DFT results

Formula  Symmetry  System  Functional  Remark  Result
vacant O site near the interface of the HfO2/SiO2 stack on the (110) face of Si  -  0.4 Å into the amorphous SiO2 from interface 3, the second interface of SiO2 with HfO2, total charge 0, reaction: Si-Si + H2 → Si-H + H-Si  r2SCAN + transition-state theory with a kT/h prefactor  one path at one site in one model; not checked against measurements  base-10 logarithm of the reverse rate constant (s⁻¹) including zero-point energy at 125 °C -16.0; base-10 logarithm of the reverse rate constant (s⁻¹) including zero-point energy at 400 °C -4.0
hexagonal La2O3  -  Co_{La}, charge -1, spin 3/2, about C3v symmetry, nucleus: O with 1 Co at 2.00 Å and 3 La at 2.43 to 2.49 Å, 2.0 Å from the atom with the most spin, mean of 3 alike  PBEsol on HSE06 geometries  -  ¹⁷O Fermi contact term -7.90 MHz; ¹⁷O anisotropic HFCC A_aniso (A∥ = A_iso + 2A_aniso) 2.74 MHz; ¹⁷O quadrupolar coupling constant CQ -2.48 MHz; N↑ − N↓ in the atom's Voronoi cell 0.112 electrons
amorphous In-Ga oxide (In:Ga = 1:2)  -  In atom (bonded to 5 O at 2.07 to 2.27 Å), defect-free, quenched sample 7  HSE06 on r2SCAN geometries  such values missed their lab check, which had only other elements; a learned potential made the glass  QCC C_Q for In-115 316 MHz
Ga2O3 with an amorphous structure  -  O atom (bonded to 3 Ga at 1.82 to 1.93 Å), sample 6, generated by quenching, no defect introduced  HSE06 on r2SCAN geometries  such values missed their lab check; a learned potential made the glass  ¹⁷O quadrupolar coupling constant C_Q 6.31 MHz
reaction Rh(hfac)(CO)2* → Rh(CO)2* + hfac* on Rh(211) precovered with 5.6 NH per nm²  -  1.78 nm² cell, hfac: hexafluoroacetylacetonate  r2SCAN+rVV10//rev-vdW-DF2  the same calculation in rev-vdW-DF2 missed its lab check on clean surfaces' barriers; a lower path may have been missed; the slab's lower magnetic state isn't used; DFT didn't follow the whole path  ETS − EIS, with the adsorbed reactant as initial state 1.06 eV; ETS − E(gas-phase reactant) -2.29 eV
Sn-on-Zn substitutional defect near the amorphous Al2O3/amorphous InGaZn4O7 heterointerface  -  within a-InGaZn4O7, 2.7 Å beyond interface 2, first shell of 4 O  HSE  one site in one model; shallow levels aren't counted  thermodynamically stable charge state with EF at the valence band maximum of amorphous InGaZn4O7 2 e; stable defect charge for the Fermi level at the bottom of the conduction band of amorphous InGaZn4O7 0.00 e
α-cristobalite SiO2(101) with 4.9 F per nm² and adsorbed F2  -  adsorbed without dissociation, 0.61/nm²  rev-vdW-DF2//r2SCAN+rVV10  not checked against measurements  adsorbate binding energy Eb (more negative = stronger binding) -0.12 eV
Cd-substituted BAs (F-43m, B-site dopant fraction 6.25%, dopant concentration 2.3×10²¹ cm⁻³)  -  periodic charge-neutral doping, pristine r2SCAN lattice constants, SOC not included  LAK on r2SCAN geometries  not checked against measurements; its carriers are neither clearly free nor bound; the valence band edge is ill-defined  calculated average in-gap impurity band energy relative to the VBM 0.05 eV; calculated offset from the valence band maximum to the bottom of the in-gap dopant band -0.37 eV; calculated high-energy edge of the impurity band in the forbidden gap, measured from the top of the valence band 0.62 eV; electron filling of the in-gap dopant band 59 %; weight of the in-gap impurity states on the Cd site 14 %; combined contribution of the sites adjacent to the Cd dopant to the in-gap defect band 32 %
3C-SiC  F-43m  vanadium (V, which isn't a vacancy) on Si's site, 3C polytype, charge -1, spin 1, about Td symmetry, nucleus: V with 4 C at 2.02 Å, part of the defect and with the most spin  PBEsol on HSE06 geometries  not checked against measurements; not a gapped ground state in this method  eQV_zz/h (⁵¹V) 0.00 MHz
c-BN  -  nearest-neighbor C_{N}–Mg_{B} pair, charge -1, spin 1/2, about C3v symmetry, nucleus: C with 3 B at 1.54 Å and 1 Mg at 1.88 Å, part of the defect and with the most spin  r2SCAN on HSE06 geometries  -  N↑ − N↓ in the atom's Voronoi cell 0.639 electrons
hydrogen interstitial (H_i) in a-In-Ga-Sn-O with In:Ga:Sn = 4:1:1  -  number of atoms: 155, sample index: 2  HSE06 (relaxed in HSE06) + transition-state theory with r2SCAN prefactors  a learned potential made the glass; the activation energy is too high, to judge by measurements on In-Ga-Zn oxides  Arrhenius activation energy of the defect diffusivity (q = +1, 100–400 °C) 1.14 eV; log₁₀(D₀ / cm² s⁻¹) for charge state +1, 100–400 °C -2.0
amorphous InGaZnO4 of low density (4.75 g/cm³)  -  O atom (neighbours In at 2.13 Å (which has 4 O), In at 2.13 Å (5 O), Zn at 2.17 Å (4 O), In at 2.27 Å (5 O); 2.28 Å from the defect) at an O vacancy (charge +2; the missing O was bonded to 3 In and 1 Ga; nearest metals In at 2.4 Å, In at 2.6 Å, Ga at 2.7 Å, In at 3.0 Å and Zn at 3.6 Å), 1 eV broadening, energy scale calibrated to ZnO's measured peak  r2SCAN with a full core hole  not checked against measurements; a learned potential made the glass; the structure isn't a minimum in HSE06; includes a lasting rearrangement of the glass  absolute height of the 1st of 3 peaks in the oxygen K-edge absorption spectrum 1.12 Mb; peak absorption cross section at the oxygen K edge (2nd peak out of 3) 0.71 Mb; σ_abs at the 3rd of 3 O K-edge peaks 0.58 Mb
equilibrium [MoO3(OH)]⁻ + C7H6O3 ⇌ [MoO2(C7H4O3)(OH)(H2O)]⁻ in aqueous solution  -  ligand, in any protonation state: salicylate  PBE0-D3(BJ)/SMD//B3LYP-D4 with no outer waters  not checked against measurements, and ωB97M-V/SMD's mean absolute error on binding constants is 9.3 log units  common logarithm of the reaction equilibrium constant at 25 °C -3.7
Hf(NMe2)4 adsorbed on InP(100)-(2×2), ending in P dimers with one H each  -  adsorbed without dissociation, 0.72/nm²  RPBE-D3//r2SCAN+rVV10  not checked against measurements  adsorbate binding energy Eb (more negative = stronger binding) -0.93 eV
the aqueous cleavage of the Si-N bond of Si(OSiH3)2(NH2)-NHSiH3 (a cluster model of silicon oxynitride) by H3PO4 with H3O⁺  -  3 further explicit waters, etchant at 1 mol/L, its parts already together, associative path  ωB97M-V/SMD//B3LYP-D4  this method missed its lab check  ΔE_elec of the reactant complex vs. separated reactants -92.3 kJ mol⁻¹; electronic energy of transition state 1 (silicon–oxygen bond formation) referenced to the infinitely separated reactants -85.7 kJ mol⁻¹; electronic energy change from the separated reactants to the first intermediate (adduct) -107.8 kJ mol⁻¹; electronic energy change from the isolated reactants to transition state 2 (hydrogen transfer) -89.4 kJ mol⁻¹; electronic energy of the adduct intermediate IM2 with respect to the separated reactants -136.1 kJ mol⁻¹; third-step (Si–N bond scission) transition-state electronic energy relative to the reactants at infinite separation -107.1 kJ mol⁻¹
inward diffusion of P at the Si-terminated C49-TiSi2(021) surface  -  axes a < c < b, 1.2 P atoms/nm², from its most stable site on the surface to that up to 2.37 Å deep  RPBE on rescaled rev-vdW-DF2 geometries  not checked against measurements; the real surface would probably be partly covered by its own adatoms; the saddle leads to a state with a displaced host atom  overall electronic energy barrier (w/o ZPVE) 3.73 eV